Computed values

[r²SCAN] Mg₃Rh₄Hg₂H (space group No. 139), face: (0 0 1): proportion of the equilibrium crystal habit covered by {001} faces = 61 %
[r²SCAN] Rh (space group P63/mmc): bulk modulus K = 283 GPa [expt.: Rh (Fm-3m): bulk modulus 282 GPa (298 K)]
[r²SCAN] Ho₃Pt₂ (space group No. 148) (remark: 4f moments left out): net magnetization = 0.00 μ_B/atom
[r²SCAN] Ag₃MgAu₆Al₂O₆ (space group No. 8): net magnetization = 0.00 μ_B/atom